| crystal | symmetry | method | ΔHf [eV atom⁻¹] |
|---|---|---|---|
| YSc2Hf | C2/m | r2SCAN | 0.08 |
| WFeLaNaO₆ | P2₁ | r2SCAN+U | -2.57 |
| Pu₃CeK₃Se₈ | R3̄m | r2SCAN+rVV10 | -1.83 |
| Rh₆CaGe₃Si | P6̄m2 | r2SCAN | -0.80 |
| PtPb₂LiO₆ | P2₁/c | r2SCAN | -1.11 |
| Pd₁₂RhMn₃ | P4/mmm | r2SCAN | -0.26 |
| Zr3O | P6322 | r2SCAN | -1.51 |
| InPd₇Sb₂P₂ | I4/mmm | r2SCAN | -0.45 |
| Mg2Sn3 | Imma | r2SCAN | -0.01 |
| Ta2VTe2Se4 | P3m1 | r2SCAN+rVV10 | -0.74 |
| FeLi₃NaH₆ | R3̄m | r2SCAN | -0.36 |
| Mn₈N | I4/mmm | r2SCAN | -0.16 |
| In₄Au₄Ca₃ | Immm | r2SCAN | -0.68 |
| BaAgCrSe3 | P21/m | r2SCAN | -1.14 |
| IrRh₅Ti₂ | Pbam | r2SCAN | -0.69 |
| Sn₅Zn₆Sr₃ | Pmmn | r2SCAN | -0.38 |
| AmLiRbO₃ | Cmcm | r2SCAN | -2.42 |
| Pd17In4Se4 | I4/m | r2SCAN | -0.43 |
| BaMnO2 | Pnma | r2SCAN+U | -2.45 |
| Sr2Rh4InSn3 | P-4m2 | r2SCAN | -0.66 |
| La2MgPd4As3 | P-4m2 | r2SCAN | -1.00 |
| WPd2Pt2 | C2/m | r2SCAN | -0.21 |
| C₁₀H₁₅CaNO₉P₂ | P1̄ | r2SCAN+rVV10 | -0.87 |
| IrRhCrMo | Pmmm | r2SCAN | -0.17 |